Computed values

Task: estimate the RPBE result for a symmetric Σ9 (221)[1-10] tilt boundary with W-for-Ni substitution in NiAl (CsCl prototype) (1.35 at/nm² of solute) (remark: not checked against measurements; a lower structure may exist).
Answer: lowest segregation energy relative to the same kind of site in bulk NiAl (negative if bound) -0.64 eV